Computed values

Co6In2CN (Fm-3m) by PBEsol -> energy of mixing from Co3InN and Co3InC in the Pm-3m structure 9.593 meV/atom, Poisson's ratio (Hill average) 0.301, longitudinal speed of sound in a polycrystal 6.295 km/s, transverse speed of sound in a polycrystal 3.358 km/s, elastic Debye temperature 503.8 K